Q: What does PBEsol give for interstitial C at the asymmetric 33.6° grain boundary (-2 -13 5)/(-3 -3 2) (Σ33) in bcc Mo (site ranked 16 of 76 from the most stable by a learned potential, 0.72 solute atoms per nm²) (remark: not checked against measurements)?
A: The solute segregation energy with respect to the most stable solute site in bulk Mo (negative for attraction) is -1.82 eV.